DFT results

With r2SCAN+D3(BJ), we obtain for a wurtzite AlAs(10-10) slab (P63mc, hexagonal) (10.5 Å thick) (remark: doubtful: it includes the strain energy of another functional's geometry) a surface energy per unit area of 0.89 J m⁻².
With r2SCAN, we obtain for a SnPdNiAu(11-20) slab (P3m1, trigonal) (4.0 Å thick) (remark: doubtful: it includes the strain energy of another functional's geometry) a surface energy per unit area of 1.05 J m⁻².
Calculations on a GeSc2Se2Te2(100) slab (Imm2, orthorhombic) (8.4 Å thick) with PBE yield a surface energy per unit area of 0.21 J m⁻².
With r2SCAN, we obtain for the (010) surface of Ta2WCN2 (Amm2) (4.4 Å film) a surface energy per unit area of 3.60 J m⁻².
With PBE, we obtain for the (11-20) surface of CuPt-ordered GaAlAs2 (R3m) (16.1 Å film) (remark: doubtful: it includes the strain energy of another functional's geometry) a surface energy per unit area of 0.65 J m⁻².
With PET-OMAD-S (machine-learned potential), we obtain for a Sn4Pt(001) slab (Ccce, orthorhombic) (13.1 Å thick) a surface energy per unit area of 0.77 J m⁻².
Calculations on a Si5C2Ge3(100) slab (I-4m2, tetragonal) (7.2 Å thick) with optB88-vdW (remark: doubtful: it includes the strain energy of another functional's geometry) yield a surface energy per unit area of 1.17 J m⁻².
Calculations on the (110) surface of Ta3Ti (Fm-3m) (4.7 Å film) with EAM (force field) yield a surface energy per unit area of 1.78 J m⁻².